Ca7MgO32Zr12 [Cm] was studied in r2SCAN, where its E_f equals -3.53 eV per atom. Within the study of adsorption in the RPA (on RPBE's orbitals and structures), Mg2Pt9W(001) [P4/mmm] is found to have a RPA energy of H at the top site relative to its most stable non-top site of -0.05 eV. Within r2SCAN, a native boron interstitial in B6Nb2Ti3 [Cmmm] is found to have a B–host binding energy for a single guest atom of -2.07 eV, a lattice volume expansion due to a single boron interstitial of 9.5 Å3 and a M_tot(host cell + one B atom) − M_tot(host cell) of 0.00 μ_B. GaIn3Sb4(102) [I-42m] was studied in r2SCAN (remark: on (102), next to In and Sb), where its kinetic barrier to dissociative adsorption of H2 gas with the r2SCAN meta-GGA equals 1.172 eV, its E_FS(H2 dissociation, adjacent fragments, r²SCAN) equals 0.38 eV and its r²SCAN transition state energy for dissociative chemisorption of H2 equals 1.17 eV. Within r2SCAN, BeCdSe2 [Pna2_1] is found to have a r2SCAN electronic dielectric constant of 6.07. A neutral vacant germanium site in AgGe2Te3 [P-3m1] was studied in r2SCAN+rVV10, where its change in total supercell magnetisation on introducing a vacancy equals 0.00 μ_B. Within r2SCAN+rVV10, Ag2HgSnTe4 [I-4] is found to have a volume per atom of 33.4 Å³ per atom. Ga2NTi3(221) [P4_132] was studied in r2SCAN, where its surface formation energy equals 2.00 J/m². Hf2IrMn3 [R-3m] was studied in r2SCAN (remark: the magnetic order is undecided), where its site magnetic moment (max.) equals 3.09 μ_B, its saturation magnetisation μ_0M_s equals 0.00 T, its unsigned degree of spin polarisation at E_F equals 0.00 % and its lowest energy among non-FM spin configurations, referenced to FM equals -54 meV per magnetic atom. CrMg7O16 [P1] was studied in r2SCAN, where its K_0 equals 146 GPa. Within r2SCAN+rVV10, Pb15S48W [P1] is found to have a net spin moment of 0.00 Bohr magnetons per atom. AuRbS2Zn [Cmme] was studied in r2SCAN+rVV10, where its shear modulus μ equals 11 GPa and its E equals 29 GPa.